Computed values

Formula; Space group; Functional; Result; observed
WAlSe4; C2/m; DFT-PBEsol; "G_VRH 38.07 GPa; modulus of elasticity (Hill average) 95.43 GPa; Poisson's ratio (Hill) 0.253; longitudinal wave speed cL in a polycrystal 4.047 km s⁻¹; speed of sound (shear waves, polycrystal) 2.326 km s⁻¹; elastic-constant Debye temperature TD 280.1 K"; -
AgAu3GeSb3; Pm-3m; PET-OMat-S (machine-learned potential); "G_VRH 12.21 GPa; modulus of elasticity (Hill average) 34.75 GPa; C11 135.6 GPa; C12 45.52 GPa; C44 2.91 GPa; maximum zone-centre vibrational frequency of the computational cell 138.6 cm^-1"; -
TlInCuCl2Br2; Cmcm; PET-OMAD-S (machine-learned potential); "G_VRH 10.21 GPa; modulus of elasticity (Hill average) 27.62 GPa; maximum zone-centre vibrational frequency of the computational cell 268.4 cm^-1; Poisson's ratio (Hill) 0.352; longitudinal wave speed cL in a polycrystal 2.789 km s⁻¹; speed of sound (shear waves, polycrystal) 1.333 km s⁻¹"; -
Zr6AuAg; I4/mmm; EAM (force field); "G_VRH 26.78 GPa; modulus of elasticity (Hill average) 73.81 GPa; C11 118.7 GPa; C12 88.84 GPa; C13 94.92 GPa; C33 115.3 GPa"; -
Ca2IrZn6; P-3m1; PET-OMat-S (machine-learned potential); "G_VRH 22.88 GPa; modulus of elasticity (Hill average) 61.35 GPa; C11 97.31 GPa; C12 35.81 GPa; C13 55.83 GPa; C33 90.34 GPa"; -
ordered LaP0.25Sb0.5As0.25; Cmmm; SevenNet-l3i5 (machine-learned potential); "G_VRH 29.73 GPa; modulus of elasticity (Hill average) 75.93 GPa; maximum zone-centre vibrational frequency of the computational cell 172.1 cm^-1; mixing enthalpy with respect to Cmmm La4PAs3 and Cmmm La4PSb3 51.00 meV per atom; Poisson's ratio (Hill) 0.277; longitudinal wave speed cL in a polycrystal 4.051 km s⁻¹"; -
Ta4FePt; P4/mcc; PET-OMat-S (machine-learned potential); "G_VRH 74.13 GPa; modulus of elasticity (Hill average) 199.7 GPa; C11 321.7 GPa; C12 207.6 GPa; C13 125.3 GPa; C33 400.1 GPa"; -
Zr3NbFe4P4; Pm; MACE-MPA-0 (machine-learned potential); "G_VRH 104.8 GPa; modulus of elasticity (Hill average) 270.5 GPa; maximum zone-centre vibrational frequency of the computational cell 388.4 cm^-1; mixing enthalpy with respect to Pnma ZrFeP and Pnma NbFeP 5.362 meV per atom; Poisson's ratio (Hill) 0.291; longitudinal wave speed cL in a polycrystal 7.009 km s⁻¹"; -
Ti4ZnGa11; P4mm; SevenNet-l3i5 (machine-learned potential); "G_VRH 25.39 GPa; modulus of elasticity (Hill average) 70.36 GPa; C11 136.1 GPa; C12 95.22 GPa; C13 80.44 GPa; C33 141.2 GPa"; -
Ag2Au2Sn; Cm; PET-OMat-S (machine-learned potential); "G_VRH 13.18 GPa; modulus of elasticity (Hill average) 37.62 GPa; mixing enthalpy with respect to I4/m Ag4Sn and I4/m Au4Sn -35.24 meV per atom; Poisson's ratio (Hill) 0.428; longitudinal wave speed cL in a polycrystal 2.868 km s⁻¹; speed of sound (shear waves, polycrystal) 1.020 km s⁻¹"; -
FeCoPt4Ni2; I4/mmm; MACE-MPA-0 (machine-learned potential); "G_VRH 87.89 GPa; modulus of elasticity (Hill average) 231.7 GPa; C11 316.0 GPa; C12 184.7 GPa; C13 172.2 GPa; C33 245.9 GPa"; -
AuAlS2; C2/m; DFT (r2SCAN); "G_VRH 33.03 GPa; modulus of elasticity (Hill average) 88.06 GPa; Poisson's ratio (Hill) 0.333; longitudinal wave speed cL in a polycrystal 4.625 km s⁻¹; speed of sound (shear waves, polycrystal) 2.314 km s⁻¹; elastic-constant Debye temperature TD 287.7 K"; -
Cs3Rb2CuSb2; R-3m; PET-OMat-S (machine-learned potential); "G_VRH 5.78 GPa; modulus of elasticity (Hill average) 15.15 GPa; C11 24.76 GPa; C12 10.75 GPa; C13 4.33 GPa; C33 31.52 GPa"; -
EuFe2Si2; I4/mmm; PET-OMat-S (machine-learned potential); "G_VRH 63.05 GPa; modulus of elasticity (Hill average) 154.8 GPa; Poisson's ratio (Hill) 0.228; longitudinal wave speed cL in a polycrystal 5.165 km s⁻¹; speed of sound (shear waves, polycrystal) 3.066 km s⁻¹; elastic-constant Debye temperature TD 402.5 K"; -
LiAgHgBr4; I-4; hybrid DFT (HSE06); "G_VRH 4.68 GPa; modulus of elasticity (Hill average) 12.27 GPa; C11 14.76 GPa; C12 9.84 GPa; C13 8.82 GPa; C33 13.10 GPa"; -
ordered NaLiMg0.5Zn0.5Te2; Cm; PET-MAD-S 1.6+D3(BJ) (machine-learned potential); "G_VRH 17.18 GPa; modulus of elasticity (Hill average) 42.84 GPa; maximum zone-centre vibrational frequency of the computational cell 381.8 cm^-1; mixing enthalpy with respect to P3m1 NaLiZnTe2 and P3m1 NaLiMgTe2 1.985 meV per atom; Poisson's ratio (Hill) 0.247; longitudinal wave speed cL in a polycrystal 3.489 km s⁻¹"; -
BaSr2Te3; C2/c; hybrid DFT (HSE06); "G_VRH 19.97 GPa; modulus of elasticity (Hill average) 49.76 GPa; Poisson's ratio (Hill) 0.246; longitudinal wave speed cL in a polycrystal 3.493 km s⁻¹; speed of sound (shear waves, polycrystal) 2.027 km s⁻¹; elastic-constant Debye temperature TD 196.4 K"; -
Sr2Pd3; Cmce; MACE-MPA-0 (machine-learned potential); "G_VRH 23.35 GPa; modulus of elasticity (Hill average) 61.30 GPa; Poisson's ratio (Hill) 0.313; longitudinal wave speed cL in a polycrystal 3.558 km s⁻¹; speed of sound (shear waves, polycrystal) 1.858 km s⁻¹; elastic-constant Debye temperature TD 213.7 K"; -
KSO4; P-1; DFT (r2SCAN); "G_VRH 12.09 GPa; modulus of elasticity (Hill average) 30.89 GPa; Poisson's ratio (Hill) 0.278; longitudinal wave speed cL in a polycrystal 3.963 km s⁻¹; speed of sound (shear waves, polycrystal) 2.198 km s⁻¹; elastic-constant Debye temperature TD 295.9 K"; -
Ca2HgO3; Immm; DFT (r2SCAN); "G_VRH 31.21 GPa; modulus of elasticity (Hill average) 86.13 GPa; Poisson's ratio (Hill) 0.380; longitudinal wave speed cL in a polycrystal 4.967 km s⁻¹; speed of sound (shear waves, polycrystal) 2.186 km s⁻¹; elastic-constant Debye temperature TD 305.4 K"; -
Mg3Y2; P4/mmm; PET-MAD-S 1.6 (machine-learned potential); "G_VRH 21.29 GPa; modulus of elasticity (Hill average) 54.17 GPa; C11 51.08 GPa; C12 32.99 GPa; C13 34.22 GPa; C33 51.56 GPa"; -
TiPt2; Immm; MEAM (force field); "G_VRH 77.94 GPa; modulus of elasticity (Hill average) 210.7 GPa; Poisson's ratio (Hill) 0.352; longitudinal wave speed cL in a polycrystal 4.665 km s⁻¹; speed of sound (shear waves, polycrystal) 2.230 km s⁻¹; elastic-constant Debye temperature TD 299.6 K"; -
hawleyite (cadmium monosulfide); -; PBEsol0; "G_VRH 18.89 GPa; modulus of elasticity (Hill average) 51.78 GPa; C11 80.40 GPa; C12 59.67 GPa; C44 28.23 GPa; Poisson's ratio (Hill) 0.370"; "CdS (P63mc): shear modulus = 15 GPa, Young's modulus = 42 GPa; CdS (hexagonal, P63mc): Poisson's ratio = 0.38 (293 K, polycrystal average from single-crystal data)"
ordered Cd0.8Hg0.2S0.6Te0.4; Cm; DFT-PBEsol; "G_VRH 15.75 GPa; modulus of elasticity (Hill average) 42.87 GPa; Poisson's ratio (Hill) 0.361; longitudinal wave speed cL in a polycrystal 3.498 km s⁻¹; speed of sound (shear waves, polycrystal) 1.633 km s⁻¹; elastic-constant Debye temperature TD 179.9 K"; -